Calculations on CaCu2F12 (calcium copper fluoride) (No. 115) with r2SCAN+rVV10 yield a layer exfoliation energy of 10.6 meV/Å², an exfoliation energy of 23 meV per atom, an exfoliation energy without layer relaxation of 13.2 meV/Å², an ionization potential of the 2D sheet of 10.98 eV and a monolayer electron affinity of 10.07 eV.

With r2SCAN+rVV10, we obtain for Ca3GeI8 (No. 166) a layer exfoliation energy of 10.7 meV/Å², an exfoliation energy of 60 meV per atom and an exfoliation energy relative to a lower-energy bulk stacking of 11.0 meV/Å².

With r2SCAN+rVV10, we obtain for ordered TiTe1.5S0.5 (No. 6) a layer exfoliation energy of 19.7 meV/Å², an exfoliation energy of 77 meV per atom, a density of states D(EF) of the free-standing layer of 0.34 per eV per atom, a vacuum level shift ΔE_vac across the layer of 0.07 eV and a layer thickness between outermost atomic planes of 3.55 Å.

Calculations on Ba8Rh3Au intermetallic (No. 166) with r2SCAN+rVV10 yield a layer exfoliation energy of 29.0 meV/Å², an exfoliation energy of 173 meV per atom, a density of states D(EF) of the free-standing layer of 0.51 per eV per atom, a single-layer work function Φ of 2.22 eV and a layer thickness between outermost atomic planes of 3.25 Å.